Calculated properties

BaSr2Eu2Cl10 in I4/mmm; r2SCAN+rVV10; mean Bader basin volume V_Bader of Ba: 25.6 Å³; mean Bader basin volume V_Bader of Sr: 18.7 Å³; mean Bader basin volume V_Bader of Eu: 20.5 Å³; mean Bader basin volume V_Bader of Cl: 31.4 Å³
FeRh4Ga3 in P4/mmm; r2SCAN meta-GGA; mean Bader basin volume V_Bader of Fe: 10.0 Å³; mean Bader basin volume V_Bader of Rh: 16.3 Å³; mean Bader basin volume V_Bader of Ga: 10.8 Å³
LaY3B24 in Cmmm; r2SCAN meta-GGA; mean Bader basin volume V_Bader of La: 19.2 Å³; mean Bader basin volume V_Bader of Y: 15.2 Å³; mean Bader basin volume V_Bader of B: 8.8 Å³
Cu3Ga in P6_3/mmc; r2SCAN meta-GGA; mean Bader basin volume V_Bader of Cu: 11.9 Å³; mean Bader basin volume V_Bader of Ga: 12.8 Å³
Ti2MoP2 in P4/mbm; r2SCAN meta-GGA; mean Bader basin volume V_Bader of Ti: 9.6 Å³; mean Bader basin volume V_Bader of Mo: 17.3 Å³; mean Bader basin volume V_Bader of P: 17.1 Å³
C16H16CuN2O10 in P-1; r2SCAN+rVV10; mean Bader basin volume V_Bader of N: 6.7 Å³; mean Bader basin volume V_Bader of H: 5.7 Å³; mean Bader basin volume V_Bader of Cu: 9.0 Å³; mean Bader basin volume V_Bader of C: 9.4 Å³; mean Bader basin volume V_Bader of O: 15.3 Å³
Li2Tl2IrO6 in C2/m; r2SCAN meta-GGA; mean Bader basin volume V_Bader of Li: 3.4 Å³; mean Bader basin volume V_Bader of Tl: 18.4 Å³; mean Bader basin volume V_Bader of Ir: 11.4 Å³; mean Bader basin volume V_Bader of O: 14.6 Å³
MgAu5As in P4/mmm; r2SCAN meta-GGA; mean Bader basin volume V_Bader of Mg: 5.6 Å³; mean Bader basin volume V_Bader of Au: 21.4 Å³; mean Bader basin volume V_Bader of As: 17.6 Å³
Hf2Ni4AlSi3 in P-4m2; r2SCAN meta-GGA; mean Bader basin volume V_Bader of Hf: 13.6 Å³; mean Bader basin volume V_Bader of Ni: 15.2 Å³; mean Bader basin volume V_Bader of Al: 5.5 Å³; mean Bader basin volume V_Bader of Si: 14.1 Å³
Zr5NiSb3 in P6_3/mcm; r2SCAN meta-GGA; mean Bader basin volume V_Bader of Zr: 16.0 Å³; mean Bader basin volume V_Bader of Ni: 18.2 Å³; mean Bader basin volume V_Bader of Sb: 29.2 Å³
Sc2MgRh3 in P4/mmm; r2SCAN meta-GGA; mean Bader basin volume V_Bader of Sc: 9.9 Å³; mean Bader basin volume V_Bader of Mg: 5.4 Å³; mean Bader basin volume V_Bader of Rh: 23.5 Å³
Cs2PbICl3 in I4mm; r2SCAN+rVV10; mean Bader basin volume V_Bader of Cs: 41.3 Å³; mean Bader basin volume V_Bader of Pb: 23.1 Å³; mean Bader basin volume V_Bader of I: 59.2 Å³; mean Bader basin volume V_Bader of Cl: 36.1 Å³
Cu2C4N2H3SCl in P-1; r2SCAN+rVV10; mean Bader basin volume V_Bader of Cu: 13.6 Å³; mean Bader basin volume V_Bader of C: 9.3 Å³; mean Bader basin volume V_Bader of N: 12.1 Å³; mean Bader basin volume V_Bader of H: 5.7 Å³; mean Bader basin volume V_Bader of S: 18.5 Å³; mean Bader basin volume V_Bader of Cl: 28.4 Å³
BaAu3In in Cmcm; r2SCAN meta-GGA; mean Bader basin volume V_Bader of Ba: 25.4 Å³; mean Bader basin volume V_Bader of Au: 27.4 Å³; mean Bader basin volume V_Bader of In: 21.1 Å³
Ba2Pd5Sb4 in Fmmm; r2SCAN+rVV10; mean Bader basin volume V_Bader of Ba: 28.1 Å³; mean Bader basin volume V_Bader of Pd: 22.3 Å³; mean Bader basin volume V_Bader of Sb: 25.3 Å³
Zr2Cu2Al3 in Cmcm; r2SCAN meta-GGA; mean Bader basin volume V_Bader of Zr: 16.3 Å³; mean Bader basin volume V_Bader of Cu: 19.1 Å³; mean Bader basin volume V_Bader of Al: 15.6 Å³
Sc6As2S in C2/m; r2SCAN meta-GGA; mean Bader basin volume V_Bader of Sc: 16.1 Å³; mean Bader basin volume V_Bader of As: 31.0 Å³; mean Bader basin volume V_Bader of S: 24.3 Å³
Y2Pt3GaAl4 in P-4m2; r2SCAN meta-GGA; mean Bader basin volume V_Bader of Y: 15.8 Å³; mean Bader basin volume V_Bader of Pt: 33.6 Å³; mean Bader basin volume V_Bader of Ga: 21.3 Å³; mean Bader basin volume V_Bader of Al: 7.6 Å³
Rb3Y3SnSe8 in R-3m; r2SCAN+rVV10; mean Bader basin volume V_Bader of Rb: 28.6 Å³; mean Bader basin volume V_Bader of Y: 15.2 Å³; mean Bader basin volume V_Bader of Sn: 17.5 Å³; mean Bader basin volume V_Bader of Se: 38.3 Å³
Cs2PtBr3Cl in Amm2; r2SCAN+rVV10; mean Bader basin volume V_Bader of Cs: 37.9 Å³; mean Bader basin volume V_Bader of Pt: 28.6 Å³; mean Bader basin volume V_Bader of Br: 37.7 Å³; mean Bader basin volume V_Bader of Cl: 31.2 Å³
Mg3Ir in P6_3cm; r2SCAN meta-GGA; mean Bader basin volume V_Bader of Mg: 6.9 Å³; mean Bader basin volume V_Bader of Ir: 52.3 Å³
RbMn4S8 in R-3m; r2SCAN meta-GGA; mean Bader basin volume V_Bader of Rb: 29.0 Å³; mean Bader basin volume V_Bader of Mn: 9.1 Å³; mean Bader basin volume V_Bader of S: 26.5 Å³
Cs3YTh2Te6 in C2/m; r2SCAN+rVV10; mean Bader basin volume V_Bader of Cs: 39.5 Å³; mean Bader basin volume V_Bader of Y: 17.4 Å³; mean Bader basin volume V_Bader of Th: 25.5 Å³; mean Bader basin volume V_Bader of Te: 47.6 Å³
ScHf3S6 in C2/m; r2SCAN meta-GGA; mean Bader basin volume V_Bader of Sc: 10.1 Å³; mean Bader basin volume V_Bader of Hf: 12.7 Å³; mean Bader basin volume V_Bader of S: 25.3 Å³
Pd3Au13 in Amm2; r2SCAN meta-GGA; mean Bader basin volume V_Bader of Pd: 15.4 Å³; mean Bader basin volume V_Bader of Au: 17.4 Å³
GeP2 (germanium diphosphide) in Pa-3; r2SCAN meta-GGA; mean Bader basin volume V_Bader of Ge: 14.0 Å³; mean Bader basin volume V_Bader of P: 19.6 Å³
YHCl2 in P6_3/mmc; r2SCAN+rVV10; mean Bader basin volume V_Bader of Y: 13.3 Å³; mean Bader basin volume V_Bader of H: 7.2 Å³; mean Bader basin volume V_Bader of Cl: 28.7 Å³
LaEuPd4P4 in P4/mmm; r2SCAN meta-GGA; mean Bader basin volume V_Bader of La: 20.0 Å³; mean Bader basin volume V_Bader of Eu: 17.7 Å³; mean Bader basin volume V_Bader of Pd: 17.0 Å³; mean Bader basin volume V_Bader of P: 17.0 Å³
KTl2YBr6 in R3; r2SCAN+rVV10; mean Bader basin volume V_Bader of K: 21.0 Å³; mean Bader basin volume V_Bader of Tl: 35.4 Å³; mean Bader basin volume V_Bader of Y: 14.7 Å³; mean Bader basin volume V_Bader of Br: 42.0 Å³
ScZr3Rh4 in Pmmm; r2SCAN meta-GGA; mean Bader basin volume V_Bader of Sc: 10.3 Å³; mean Bader basin volume V_Bader of Zr: 13.5 Å³; mean Bader basin volume V_Bader of Rh: 22.2 Å³
BiIn2SnTe4 in P2/m; r2SCAN+rVV10; mean Bader basin volume V_Bader of Bi: 27.9 Å³; mean Bader basin volume V_Bader of In: 24.5 Å³; mean Bader basin volume V_Bader of Sn: 25.7 Å³; mean Bader basin volume V_Bader of Te: 37.4 Å³
ErRh2B2C in I4/mmm; r2SCAN meta-GGA; mean Bader basin volume V_Bader of Er: 14.4 Å³; mean Bader basin volume V_Bader of Rh: 16.2 Å³; mean Bader basin volume V_Bader of B: 5.3 Å³; mean Bader basin volume V_Bader of C: 15.1 Å³